Calculated properties

With LAK on r2SCAN geometries, we obtain for an O atom (bonded to 3 In and 1 Zn at 2.06 to 2.30 Å) (the lower in coupling of 2 such) in a-InGaZnO4 model prepared by cooling at 270 K/ps (non-defective cell, melt-quench realization 4) (remark: such values missed their lab check; a learned potential made the glass; the sign means little, as η is near 1) a quadrupole coupling C_Q of ¹⁷O of -1.73 MHz.